- TlInBi2F8 [Cm]: GGA-PBEsol (remark: doubtful: it includes the strain energy of another functional's geometry) mixing enthalpy with respect to P21 TlBiF4 and P21 InBiF4 0.879 meV/atom